bare wurtzite ZnO(10-10), top Zn atom (originally bonded to 3 O) carrying 1 acac (the surface has 1 H on its O atoms), 1.34 nm² cell
functional: r²SCAN+rVV10
Bader net atomic charge (NAC) of Zn: 1.31 e
total ligand charge by Bader partitioning: -0.71 e
Δz of the Zn atom (positive outward): 0.34 Å
d$_{min}$(Zn–surface): 1.89 Å
number of bonds anchoring the zinc atom to the surface that remain: 3